Calculated properties

1. rhombohedral IrLa6O12 (R-3, #148), +2.4% uniaxial strain parallel to [0001]: GGA-PBEsol lowest q = 0 optical phonon frequency ν_opt (minus sign if imaginary) 83.91 1/cm
2. CaSnO3 (R-3), -3% uniaxial strain along [11-20], other dimensions held: rigid-ion Morse (force field) lowest q = 0 optical phonon frequency ν_opt (minus sign if imaginary) 179.8 1/cm
3. rhombohedral ordered PbSe0.8Te0.2 (R-3m, #166), at 8 GPa: GGA-PBEsol lowest q = 0 optical phonon frequency ν_opt (minus sign if imaginary) 42.92 1/cm
4. SrPb2Bi (P4/mmm): r²SCAN lowest q = 0 optical phonon frequency ν_opt (minus sign if imaginary) 10.17 1/cm
5. orthorhombic ordered InAs0.8Sb0.2 (Imm2, #44): PET-OMAD-S (machine-learned potential) lowest q = 0 optical phonon frequency ν_opt (minus sign if imaginary) 38.71 1/cm
6. Pb4GeSn3 (Cmm2), +3.6% uniaxial strain along [001], other dimensions held: GGA-PBEsol lowest q = 0 optical phonon frequency ν_opt (minus sign if imaginary) 11.96 1/cm
7. GeHfO4 (Cmmm): PET-OMAD-S+D3(BJ) (machine-learned potential) lowest q = 0 optical phonon frequency ν_opt (minus sign if imaginary) 99.73 1/cm
8. tetragonal cobalt monoxide (P42/mmc, #131), keeping the CrO lattice: SevenNet-0 (machine-learned potential) lowest q = 0 optical phonon frequency ν_opt (minus sign if imaginary) 97.91 1/cm
9. K2CaMgAs2 (P-4m2): HSE lowest q = 0 optical phonon frequency ν_opt (minus sign if imaginary) 74.85 1/cm
10. AlB2-type niobium diboride, +0.8% biaxial strain parallel to (10-10): HSE lowest q = 0 optical phonon frequency ν_opt (minus sign if imaginary) 413.6 1/cm
11. δ′-niobium mononitride (P63/mmc, #194), +1% biaxial (11-20) strain at constant perpendicular cell length: PET-OMat-S (machine-learned potential) lowest q = 0 optical phonon frequency ν_opt (minus sign if imaginary) 174.0 1/cm
12. orthorhombic GaLiSeS (I212121, #24), +0.75% biaxial strain parallel to (001): GGA-PBEsol lowest q = 0 optical phonon frequency ν_opt (minus sign if imaginary) 83.72 1/cm, mean high-frequency relative permittivity 5.534, n_∞ (orientational average) 2.352